DFT results

Measurements on Ni0.75Pt0.25 (alloy) find a saturation moment per atom of 0.44 μB. With optB88-vdW, we obtain for PtNi3 in C2/m a net spin moment of 0.57 μB per atom. With rev-vdW-DF2, we obtain for a sheet of CdCoCl4 in C2/m (number of layers: 1) a net spin moment of 0.50 μB per atom. With GGA-PBEsol, we obtain for the (110) FeAl surface in Pm-3m (6.2 Å thick film) a net spin moment of 0.78 μB per atom. Calculations on CaMgNi4O8 in I-4 with r²SCAN0 yield a net spin moment of 0.29 μB per atom. With LDA, we obtain for IrCoCdSi in P4mm a net spin moment of 0.00 μB per atom. With WC, we obtain for the (110) surface of Fe3Si in Fm-3m (7.8 Å film) a net spin moment of 1.50 μB per atom. With LDA, we obtain for a (10-10) film of Ru (thickness ≈ 9 Å, Co substituted for the outermost Ru) a net spin moment of 0.27 μB per atom. Calculations on the (100) Co2Si surface in Pnma (9.8 Å thick film) with r²SCAN yield a net spin moment of 0.67 μB per atom. Calculations on a sheet of Cr2BrCl5 with GGA-PBEsol yield a net spin moment of 0.75 μB per atom. Calculations on the (010) RbCuBr3 surface in Pbcn (18.3 Å thick film) with LDA (remark: not the ground state) yield a net spin moment of 0.00 μB per atom. With GGA-PBE, we obtain for NiPtMn2 in I4/mmm (remark: not the ground state) a net spin moment of 2.19 μB per atom. With GGA-PBEsol, we obtain for PtFeCo6 in Fm-3m a net spin moment of 1.61 μB per atom.